First-principles data

strontium lanthanum copper silicide SrLaCu4Si4 (Cmmm, No. 65) | DFT (LDA) (remark: doubtful) | alloy formation enthalpy from the I4/mmm parent compounds SrCu2Si2 and LaCu2Si2: 1.281 meV atom⁻¹